| Compound | Space group | Theory | Calculated band-gap energy [eV] |
|---|---|---|---|
| HfLi4Zn | #216 | HSE06 | 0.00 |
| Ca4MgCdP2As2 | #8 | HSE06 | 2.03 |